Compound, System, Method, Remark, Bond dissociation energy at 0 K [eV]
unimolecular gas-phase decomposition of Ru(CO)3(NH3) to Ru(CO)2(NH3) + CO, -, ωB97M-V//ωB97X-D3(BJ), not checked against measurements, 1.55
VO2Cl → VOCl + O (gas phase), -, r2SCAN-D4//ωB97X-D3(BJ), not checked against measurements, 6.01
the gas-phase dissociation Nb(NEt2) → Nb + NEt2, -, ωB97M-V//ωB97X-D3(BJ), not checked against measurements, 3.29
unimolecular gas-phase decomposition of CoF(CO)2 to CoF(CO) + CO, -, r2SCAN-D4//ωB97X-D3(BJ), not checked against measurements, 1.18
the gas-phase dissociation SiMe2(NEt2) → SiMe2 + NEt2, -, r2SCAN-D4//ωB97X-D3(BJ), not checked against measurements, 2.93
gas-phase dissociation SiCl2(OiPr) → SiCl2 + OiPr, -, B2GP-PLYP-D3(BJ)//ωB97X-D3(BJ), not checked against measurements, 3.22
BCl(OH)2 → B(OH)2 + Cl (gas phase), -, PBE0-D3(BJ)//ωB97X-D3(BJ), not checked against measurements, 5.15
gas-phase dissociation SnMe3(NSi2H6) → SnMe3 + NSi2H6, -, r2SCAN-D4//ωB97X-D3(BJ), not checked against measurements, 3.48
TeH(NCO) → Te(NCO) + H (gas phase), -, ωB97M-V//ωB97X-D3(BJ), not checked against measurements, 2.54
gas-phase dissociation HfMe(NMe2) → HfMe + NMe2, -, PBE0-D3(BJ)//ωB97X-D3(BJ), not checked against measurements; the spin-orbit correction may lower a closed shell slightly too much, 3.89
gas-phase dissociation WCp2H2 → WCpH2 + Cp, -, r2SCAN-D4//ωB97X-D3(BJ), not checked against measurements; a ground state's spin is unsure, 5.31
the gas-phase dissociation c-C5HF7 → C5F7 (SMILES FC1=[C]C(F)(F)C(F)(F)C1(F)F) + H, "parent molecule: 1,3,3,4,4,5,5-heptafluorocyclopentene", ωB97M-V//ωB97X-D3(BJ), not checked against measurements, 5.13
gas-phase dissociation ZnEt(OSiH3) → Zn(OSiH3) + C2H5, -, CCSD(T)//ωB97X-D3(BJ), not checked against measurements, 3.14
gas-phase dissociation iPr-amd → (CH3)2CHNC(CH3)NC(CH3)2 + H, "parent molecule: the neutral radical of the N,N'-diisopropylacetamidinato ligand", PBE0-D3(BJ)//ωB97X-D3(BJ), not checked against measurements, 1.38
the gas-phase dissociation Si2HCl5 → SiCl3SiHCl + Cl, parent molecule: pentachlorodisilane, B2GP-PLYP-D3(BJ)//ωB97X-D3(BJ), not checked against measurements, 4.53
the gas-phase dissociation PCl2(NCO) → PCl(NCO) + Cl, -, PBE0-D3(BJ)//ωB97X-D3(BJ), not checked against measurements, 3.25
vapor-phase S2Cl2 splitting into two neutral SCl species, parent molecule: disulfur dichloride, B2GP-PLYP-D3(BJ)//ωB97X-D3(BJ), not checked against measurements, 2.58
the gas-phase dissociation SeCl(NHMe) → SeCl + NHMe, -, r2SCAN-D4//ωB97X-D3(BJ), not checked against measurements, 2.36
unimolecular gas-phase decomposition of GeCl3(OH) to GeCl3 + OH, -, r2SCAN-D4//ωB97X-D3(BJ), not checked against measurements, 3.95
gas-phase dissociation MeOCH2CH2OMe → CH3OCHCH2OCH3 + H, "parent molecule: 1,2-dimethoxyethane", CCSD(T)//ωB97X-D3(BJ), not checked against measurements, 4.02
gas-phase dissociation GeF4(NCMe) → GeF3(NCMe) + F, NCMe: acetonitrile, PBE0-D3(BJ)//ωB97X-D3(BJ), not checked against measurements, 5.06
gas-phase dissociation Ir(allyl)(CO)3 → Ir(CO)3 + allyl, -, ωB97M-V//ωB97X-D3(BJ), not checked against measurements, 2.91
gas-phase dissociation HfEtCl3 → HfEtCl2 + Cl, -, r2SCAN-D4//ωB97X-D3(BJ), not checked against measurements, 5.45
SiF2Cl2 → SiFCl2 + F (gas phase), -, r2SCAN-D4//ωB97X-D3(BJ), not checked against measurements, 6.58
unimolecular gas-phase decomposition of W(CO)4(PF3) to W(CO)3(PF3) + CO, -, ωB97M-V//ωB97X-D3(BJ), not checked against measurements, 1.86
the gas-phase dissociation InH2(NH2) → InH(NH2) + H, -, r2SCAN-D4//ωB97X-D3(BJ), not checked against measurements, 2.94
gas-phase dissociation Zr(NHMe)(OMe)3 → Zr(OMe)3 + NHMe, -, PBE0-D3(BJ)//ωB97X-D3(BJ), not checked against measurements, 3.73
gas-phase dissociation MoO(OMe)2 → Mo(OMe)2 + O, -, r2SCAN-D4//ωB97X-D3(BJ), not checked against measurements; a ground state's spin is unsure, 7.14
the gas-phase dissociation GeH3I → GeH3 + I, -, r2SCAN-D4//ωB97X-D3(BJ), not checked against measurements, 2.79
gas-phase dissociation Zn(NEt2)2 → Zn(NEt2) + NEt2, -, B2GP-PLYP-D3(BJ)//ωB97X-D3(BJ), not checked against measurements, 3.17
gas-phase dissociation c-C5F10 → C5F9 (SMILES F[C]1C(F)(F)C(F)(F)C(F)(F)C1(F)F) + F, parent molecule: decafluorocyclopentane, r2SCAN-D4//ωB97X-D3(BJ), not checked against measurements, 4.61
HfF(NH3) → Hf(NH3) + F (gas phase), -, PBE0-D3(BJ)//ωB97X-D3(BJ), not checked against measurements, 7.03